Calculated properties

r2SCAN+D3(BJ) predicts that VWO5 in No. 85 has a density ρ of 5.706 g/cm3, an average distance from each atom to its closest neighbor of 1.723 Å, a unit-cell edge length a of 6.565 Å and an avg. distance from W to its 4 NNs of 1.773 Å.
DFT-r2SCAN gives BeCu2GeSe2S2 in C2 a density ρ of 4.795 g/cm3, an average distance from each atom to its closest neighbor of 2.221 Å, a unit-cell edge length a of 12.12 Å, a lattice parameter b of 5.215 Å, a c of 5.227 Å and a ∠(a, c) of the conventional cell of 115.4 °.
DFT-r2SCAN predicts that Hg2SiSe4 in No. 82 has a density ρ of 6.650 g/cm3, an average distance from each atom to its closest neighbor of 2.407 Å, a unit-cell edge length a of 5.717 Å, a c of 11.38 Å and an average Se nearest-neighbor distance of 2.292 Å.
DFT-r2SCAN gives TiMoGe4 in No. 12 a density ρ of 7.769 g/cm3, an average distance from each atom to its closest neighbor of 2.706 Å, a unit-cell edge length a of 8.993 Å, a lattice parameter b of 3.309 Å, a c of 6.721 Å and a ∠(a, c) of the conventional cell of 111.8 °.